Formula  Method  Remark  Barrier to pass through the sheet from where it lands [eV]
one Rh atom on free-standing pristine monolayer 1T-ZrS2  rev-vdW-DF2 on r²SCAN+rVV10 geometries  not checked against measurements; may not be converged  2.12
one Fe atom on free-standing graphene with a single C vacancy whose 3 rim atoms are replaced by N  r²SCAN+rVV10  not checked against measurements; leaving the opening costs more  1.61